First-principles data

## Pd₃AlPb₂I₂ in Imm2
rev-vdW-DF2 results
V/N: 26.4 Å³ per atom

## HfTaC₂ in P4/mmm
PBE+SOC results
average DOS within approximately ±0.2 eV of the Fermi level: 0.277 states/eV per atom
average Fermi velocity: 7.685 10⁵ m/s